Computed values

compound	symmetry	case	method	remark	result	expt.
SnZnMg	P6₃/mmc	-	HSE06 hybrid DFT	-	electronic DOS in a window of about ±0.2 eV centered on the Fermi energy 0.371 states/eV per atom	-
La2ScTe	R-3m	-	PBEsol+SOC	-	electronic DOS in a window of about ±0.2 eV centered on the Fermi energy 1.456 states/eV per atom	-
C10H18Br2Sb4Te2Sn	P-1	-	rVV10	-	electron effective mass m* 0.71 m_0	-
ReO₃ (rhenium trioxide)	P6/mmm	lattice parameters set to WO₃ values	HSE06 hybrid DFT	-	calculated energy band gap 0.0 eV	unstrained ReO3 (phase not stated): band gap = 0 eV (metallic, no gap)
PtPd3	Cmmm	-	HSE06 hybrid DFT	-	formation energy from the elements 0.0 eV per atom	-
TiCo4Ge3	I4/mmm	at 9 GPa	mBEEF	-	electronic DOS in a window of about ±0.2 eV centered on the Fermi energy 0.250 states/eV per atom; spin polarization near E_F 74.78 %; maximum site-projected spin moment 1.019 μB	-
Mn3Sn2	Pnma	-	DFT (PBEsol)	-	net spin moment 1.3 μB per atom	-
GaPdSc	P6₃/mmc	-	SevenNet-l3i5 (machine-learned potential)	without LO-TO splitting	highest Γ-point phonon frequency 250 cm^-1	-
CaSiF₆ (calcium hexafluorosilicate)	R3̄	under uniaxial strain of -1% in the [0001] direction	r2SCAN meta-GGA	doubtful: it relaxed to a cell whose proportions differ from the given one's by over 8%	V/N 13 Å3/atom	-
ordered TiNiSi₀.₅Ge₀.₅	P2₁/m	under 12 GPa pressure	DFT (PBEsol)	doubtful: the average over energy may be far from the value at the Fermi level itself, and can even change the other way	electronic DOS in a window of about ±0.4 eV centered on the Fermi energy 0.482 states/eV per atom	-
ordered Cd₀.₃₇₅Hg₀.₆₂₅O	P1	under 2 GPa pressure	rev-vdW-DF2	-	V/N 15 Å3/atom	-
MnRbKF₅	Pmmm	-	vdW-DF2	-	maximum site-projected spin moment 3.590 μB	-
ordered SnZnSe₀.₅Te₁.₅	P3m1	-	DFT (PBEsol)	-	formation energy from the elements -0.2 eV per atom	-
AsOF	Cc	+2% biaxial strain parallel to (100)	r2SCAN meta-GGA	-	calculated energy band gap 4.7 eV	-
Cu₃Co₃Fe₂	P4̄m2	-	DFT (PBEsol)	-	V/N 11 Å3/atom	-
Al₂Cu₆Ni₃Ir	P3m1	-	r2SCAN+rVV10	-	electronic DOS in a window of about ±0.4 eV centered on the Fermi energy 0.485 states/eV per atom	-
Ti₃Y₅N₈	I4/mmm	C2/m ordered phase, 58% dissimilar pairs	DFT (PBEsol)	-	lowest optical phonon frequency at Γ (imaginary shown as negative) -135.4 cm^-1	-
Cu₂UP₂	P3̄m1	-	PBEsol+SOC	-	net spin moment 0.4 μB per atom	-
NbHf₂CrN₄	C2/m	-	MACE-MPA-0 (machine-learned potential)	-	V/N 11 Å3/atom	-
AlFeNbMg	F4̄3m	-	N12	-	lowest optical phonon frequency at Γ (imaginary shown as negative) 207.1 cm^-1; birefringence Δn (n_e − n_o) 0.000	-
W₃Ti₂Ta₃	Immm	under uniaxial strain of +1.6% in the [001] direction	DFT (PBEsol)	-	electronic DOS in a window of about ±0.2 eV centered on the Fermi energy 1.068 states/eV per atom; elastic strain energy 2.741 meV per atom; uniaxial stress σ (positive in tension) 3.346 GPa	-
TiSOCl₆	P1̄	-	HSEsol	-	calculated smallest valence-to-conduction band gap at the same k-point 3.695 eV	-
ordered Sn₀.₅Ge₀.₅Se	Pm	under uniaxial strain of -1.5% in the [010] direction	rev-vdW-DF2	-	V/N 25 Å3/atom	-
V4Os3Co	P4/mmm	-	SevenNet-0 (machine-learned potential)	-	elastic tensor component C44 58.66 GPa; Poisson's ratio ν_H in the Hill approximation 0.417; polycrystalline longitudinal sound velocity 5.052 km s⁻¹; shear sound speed (polycrystalline) 1.905 km s⁻¹; Debye temperature from elastic constants 270.9 K	-